According to RPBE, a 2D slab of CoCl2 has an ionization potential of 6.1 eV.